Simulation summary

1. gas-phase ion-pair formation e⁻ + PH(NHMe)2 → P(NHMe)2⁺ + H⁻ + e⁻: ωB97M-V//ωB97X-D3(BJ) (remark: not checked against measurements) thermochemical threshold at 0 K 8.00 eV